Calculated properties

At the rev-vdW-DF2 level, the CoCl$_{2}$ adsorbate on the CoAl(110) slab with mixed Al–Co termination and a pre-existing adlayer of 6.6 CH$_{3}$ units per nm² (slab cell with a surface area of 0.91 nm²) (remark: the layer rearranges into a higher form than its reference, and a lower one may exist) shows a Bader charge on the adsorbate (net) of -0.91 e, a ΔWF on adsorption of 0.86 eV and a harmonic ν$_{max}$ of the adsorbate of 377 cm-1.
According to r2SCAN+rVV10, wurtzite ZnO alloyed with Co at 33.3% of the cation sites (zero stress, one Zn$_{32}$Co$_{16}$O$_{48}$ special quasirandom structure (SQS)) (remark: an electronic state is unsure) has a V per cation of 23.40 Å³, a lattice constant ratio (c/a) of 1.609, an average internal parameter u of 0.3801 and a net spin magnetic moment of the simulation cell, parallel initial spins of 48 Bohr magnetons.
According to HSE06 on r2SCAN geometries, an In atom (bonded to 6 O at 2.09 to 2.52 Å) in amorphous In-Ga-Zn oxide (In:Ga:Zn = 1:2:1) (defect-free, quenched sample 8) (remark: such values missed their lab check, which had only other elements; a learned potential made the glass) has a nuclear quadrupole interaction constant C_Q(¹¹⁵In) of 214 MHz.
At the LAK on r2SCAN geometries level, an O atom (bonded to 3 Ga; 2.33 Å from the defect) at an O vacancy holding one H (charge -1; as H on metal; the missing O was bonded to 4 Ga; nearest metals Ga at 1.4 Å, Ga at 1.8 Å, Ga at 2.3 Å, Ga at 2.5 Å and Ga at 3.3 Å) in a-In-Ga-O (cation ratio In:Ga = 1:5) (remark: such values missed their lab check; a learned potential made the glass; it may ionize in a larger cell; metals trap two of the electrons, and in HSE06 such forms are almost never as stable as charge +1; the sign means little, as η is near 1) shows a C_Q(¹⁷O) of -5.14 MHz.
At the DD-PBE0 on HSE06 geometries level, a pair made of an Y substitutional on Hf and H in an interstitial position in monoclinic hafnium oxide (charge +1, spin 1/2, about C1 symmetry, nucleus: H with 1 O at 0.98 Å and 1 Hf at 2.35 Å, part of the defect, 2.82 Å from the atom with the most spin) shows an isotropic component of the ¹H hyperfine tensor of -0.53 MHz, a ¹H dipolar hyperfine coupling T (A∥ = a$_{iso}$ + 2T) of 2.79 MHz and a local spin population from Voronoi analysis of -0.001 electrons.
According to r2SCAN, a Ti vacancy in a stack of amorphous HfO2 between TiN(001) electrodes with 5.2 more O per nm² (depth in electrode 4.3 Å (from interface 1), coordination 6 N, sheet density 8.6×10¹³ cm⁻²) (remark: one site in one model) has a minimum N–N separation across the vacancy of 3.07 angstrom.
According to r2SCAN, a pair made of an In substitutional on Ga and a Li substitutional on Ga in wurtzite gallium nitride (P6$_{3}$mc) (charge -2, Cs symmetry, local vibrational mode: the 9th highest of 9, in a phonon gap) (remark: its lab check passed, but had no case like this) has a harmonic frequency ω of 416 cm-1, a harmonic vibrational wavenumber after ⁷Li → ⁶Li substitution of the defect Li atom of 424 cm-1 and a harmonic wavenumber after ¹⁴N → ¹⁵N isotope substitution at an N site 2.02 Å from the defect Li atom of 412 cm-1.
According to r2SCAN, Hf at the Σ3 (112)[1-10] symmetric tilt grain boundary in fcc Rh (substituting for Rh 0.5 Å from the boundary plane, one solute atom per 0.71 nm²) (remark: this method missed its lab check) has a segregation energy relative to a substitutional site in bulk Rh (negative = favorable segregation) of 0.03 eV.
According to r2SCAN-D4//ωB97X-D3(BJ), the gas-phase dissociative ionization e⁻ + AsMe2(OtBu) → AsMe2⁺ + OtBu + 2 e⁻ (remark: not checked against measurements) has a thermochemical onset at 0 K of 10.87 eV.
At the rev-vdW-DF2//r2SCAN+rVV10 level, the reaction O-H* + O-Zr(NEtMe)3* → (O)2Zr(NEtMe)2* + HNEtMe (later ligand exchange; following O-H* + Zr(NEtMe)4 → O-Zr(NEtMe)3* + HNEtMe; the grafted Zr is bonded to one O and two OH of the surface) on hydroxylated α-Al2O3(0001), with 15.3 bridging OH per nm² (1.37 nm² cell) (remark: r2SCAN+rVV10 missed its lab check on barriers; the path ends above the lowest product, and the step's own rise may be far lower) shows an overall energy barrier including desorption (largest rise from any state to a subsequent one) of 0.93 eV.
At the G0W0@ωB97X-D3(BJ)//ωB97X-D3(BJ) level, gaseous MgCp(OSiMe3) (name: (cyclopentadienyl)(trimethylsiloxo)magnesium) (remark: not checked against measurements) shows an electron binding energy of occupied level 8, numbered downward from the highest with degenerate levels taken together of 13.9 eV, an electron binding energy of occupied level 9, numbered downward from the highest with degenerate levels taken together of 14.0 eV, an electron binding energy of occupied level 10, numbered downward from the highest with degenerate levels taken together of 15.6 eV, an electron binding energy of occupied level 11, numbered downward from the highest with degenerate levels taken together of 17.8 eV, an electron binding energy of occupied level 12, numbered downward from the highest with degenerate levels taken together of 18.3 eV and an electron binding energy of occupied level 13, numbered downward from the highest with degenerate levels taken together of 21.6 eV.
At the LDA level, perovskite BaTiO3 with 1 Mg for Ti and 1 O vacancy in 8 formula units (lowest arrangement found, stress-free, space group Cm, pseudocubic axes a ≤ b ≤ c) (remark: not checked against measurements) shows a lattice parameter a of 3.940 angstrom, a unit-cell edge length b of 3.940 angstrom, a lattice parameter c of 3.979 angstrom, a formula-unit volume of 61.78 Å³ and a mean interoctahedral B–X–B bond angle of 174.0 deg.
According to TASK, a Si vacancy near the interface of HfO2/SiO2 on Si(001) (3.0 Å into the Si from interface 1, the upper (001) face of Si against SiO2, at a site bonded to 4 Si) (remark: one site in one model; a nearby site is lower; a lower state of another sort isn't counted; not converged with the cell's size; the same calculation in HSE06 missed its lab check) has an E$_{t}$ − E$_{v}$ (-1/-2), Si of 0.68 eV.
At the HSE06 level, a pair made of a B substitutional on Al and H in an interstitial position in wurtzite aluminum nitride (P6$_{3}$mc) (M$_{tot}$ = 1 μ_B at q = 0, M$_{tot}$ = 0 μ_B at q = -1, metastable state at q = 0) (remark: one charge is never the lowest (negative U)) shows a trap level E$_{t}$ − E$_{v}$ (0/−) of 1.88 eV and a trap depth E$_{c}$ − E$_{t}$ (0/−) of 3.72 eV.
At the HSE06+D3(BJ)//r2SCAN+rVV10 level, an adsorbed Ta2 cluster on an α-cristobalite SiO$_{2}$(101) slab with areal densities of 2.4 nm⁻² for OSi(CH3)3 and 2.4 nm⁻² for OH (non-reacted adsorption configuration) (remark: the same calculation in r2SCAN+rVV10 missed its lab check; may include a change of the surface itself; an atom lies within the surface; rests on an intact structure that is metastable against reacting with the surface; the flat form isn't level) shows an E(heaped or upright) − E(flat-lying) of 0.77 eV.
At the LAK on r2SCAN geometries level, GaAlAs2 (P-4m2) with S on 3.12% of the As sites (6.8×10²⁰ cm⁻³) (ordered alloy, periodic array of neutral dopants, at the undoped r2SCAN lattice, no spin-orbit coupling) (remark: the same calculation in HSE06 missed its lab check) shows a computed bandgap shift of the undoped host with the same number of added electrons and a uniform compensating background of -0.003 eV.